Simulation summary

LDA predicts that a neutral In-on-As antisite (site 3 of 3) in In₄Ga₂As₃Sb₃ (#1) (36-atom cell, from the pure elements) (remark: doubtful: it includes the strain energy of another functional's geometry) has a formation energy of 1.58 eV.
SCAN+rVV10 gives a neutral Sr interstitial in Sr11Ca (P4/mmm) (24-atom cell, Sr-rich) (remark: doubtful: it includes the strain energy of another functional's geometry) a formation energy of 2.03 eV.
N12 gives Sb substituting for Si in LaCu2GeSi (I4mm) (1 in 5) (remark: doubtful: it includes the strain energy of another functional's geometry) a substitution energy of 0.33 eV.
WC gives AgAsSe (#62) a calculated band gap of 0.00 eV.
LDA predicts that a neutral Al-on-Mn antisite in ScMn₄Al₈ (#139) (26-atom cell) has a density of states within about 0.4 eV of the Fermi level of 0.613 states/eV per atom.
WC gives W substituting for Cr in CaCrNiAs2 (I-4m2) (1 in 5) (remark: doubtful: it includes the strain energy of another functional's geometry) a substitution energy of 0.88 eV.
PBEsol gives a (110) slab of Ti₃GaO (#63) (5.9 Å film) a work function of 3.58 eV.
r2SCAN+D3(BJ)-ATM gives a (112̄0) slab of Zr₃VIn₂C₂ (#156) (4.9 Å film) a calculated band gap of 0.00 eV.
PBEsol predicts that a (110) slab of La₃Pt₄Ge₂ (#12) (8.0 Å film) has a surface energy of 1.27 J/m2.
r2SCAN gives a Cu atom occupying a Fe lattice site (next to 4 Fe and 4 Ge) in inverse Heusler Fe₂CoGe (25% Cu) a mean distance from the doped site to its 8 nearest neighbours of 2.509 Å and a change in volume per atom of 2.628 %.
r2SCAN+SOC predicts that a neutral Sb-on-Pd antisite (site 3 of 3) in Ca₂Pd₃Sb₄ (#139) (36-atom cell, from the pure elements) (remark: doubtful: it includes the strain energy of another functional's geometry) has a formation energy of 2.48 eV.
r2SCAN gives Sn₃Si₄Ge₇ (#146) a calculated widest gap near the Fermi level of 0.679 eV and a calculated gap between filled and empty levels of 0.679 eV.
SCAN+rVV10 predicts that CaPd₆In₆ (#71) has a density of states within about 0.4 eV of the Fermi level of 0.479 states/eV per atom.
MACE-MPA-0 (machine-learned potential) gives Ni substituting for Rh (site 1 of 3) in Sr2LaRh4Sb3 (C222) (1 in 12) a substitution energy of 0.55 eV.
HSE06 predicts that a neutral Te-on-In antisite (next to 3 S and 3 Te) in ordered In₀.₅Ga₀.₅S₀.₂₅Te₀.₇₅ (#160) (32-atom cell) has a density of states within about 0.4 eV of the Fermi level of 0.333 states/eV per atom.
r2SCAN gives a neutral Zn vacancy (site 2 of 2) in Mg2Zn3S5 (Imm2) (30-atom cell) a calculated widest gap near the Fermi level of 2.786 eV and a calculated gap between filled and empty levels of 0.000 eV.
HSE06 gives a (110) slab of MnPd₄Al₅ (#123) (8.5 Å film) a density of states within about 0.2 eV of the Fermi level of 0.304 states/eV per atom, a spin polarisation near the Fermi level of -16.68 % and a largest spin moment on one atom of 3.954 μB.
SCAN+rVV10 predicts that FeAl2 (Fd-3m) has a density of states within about 0.4 eV of the Fermi level of 0.589 states/eV per atom.
vdW-DF3-opt2 gives a (112̄0) slab of LiGeBiTe₃ (#156) (4.3 Å film) an ionization energy of 4.80 eV.
HSE06 predicts that ordered Cd₀.₂₅Zn₀.₇₅S₀.₂₅Te₀.₇₅ (#38) has a calculated band gap of 1.64 eV.
HISS predicts that a (101̄0) slab of Cu₇Zn₂ (about 12 Å thick, with Ag for the outermost Cu) has a calculated band gap of 0.00 eV.
PBEsol gives a (110) slab of Zr₃CAs (#63) (10.0 Å film) a work function of 3.43 eV.
MACE-MPA-0 (machine-learned potential) predicts that KCaAs (#129) has a volume of 33.0 Å³/atom.
r2SCAN+D3(BJ) predicts that a 2D slab of ordered Sn₀.₆Ge₀.₄SSe (#8) (1 layer) has a mean distance to the nearest neighbour of 2.530 Å, a height between the outermost atoms of 3.158 Å, a lattice constant a of 3.658 Å and a lattice constant b of 31.52 Å.